{"formula": "Sc5Ru4In", "sg": "P4/mmm", "case": "(101) surface, 6.3 Å film", "xc": "MACE-MPA-0 (machine-learned potential)", "surface formation energy [J/m²]": 1.8}
{"formula": "(11-20)-oriented Cd4STe4Zn surface", "sg": "R3m, #160", "case": "film thickness 4.4 Å", "xc": "vdW-DF2", "remark": "doubtful: it includes the strain energy of another functional's geometry", "surface formation energy [J/m²]": 0.2}
{"formula": "(11-20)-oriented Bi2Sr3 surface", "sg": "P-3m1, #164", "case": "film thickness 14.1 Å", "xc": "WC", "remark": "doubtful: it includes the strain energy of another functional's geometry", "surface formation energy [J/m²]": 0.5}
{"formula": "(001)-oriented Au3SbSn2 surface", "sg": "C2/c, #15", "case": "film thickness 9.5 Å", "xc": "DFT-r2SCAN", "surface formation energy [J/m²]": 0.6}
{"formula": "(110)-oriented anatase HfO2 surface", "sg": "I41/amd, #141", "case": "film thickness 4.2 Å", "xc": "PET-MAD-S 1.6 (machine-learned potential)", "surface formation energy [J/m²]": 2.1}
{"formula": "(001)-oriented GeMnSc surface", "sg": "I4/mmm, #139", "case": "film thickness 20.1 Å", "xc": "DFT-HSE06", "remark": "doubtful: it includes the strain energy of another functional's geometry", "surface formation energy [J/m²]": 1.2}
{"formula": "(110)-oriented AlMgNiPt surface", "sg": "F-43m, #216", "case": "film thickness 8.5 Å", "xc": "SevenNet-0 (machine-learned potential)", "surface formation energy [J/m²]": 1.2}
{"formula": "Ta2AuAl", "sg": "I4/mmm", "case": "(100) surface, 7.8 Å film", "xc": "vdW-DF3-opt1", "remark": "doubtful: it includes the strain energy of another functional's geometry", "surface formation energy [J/m²]": 2.4}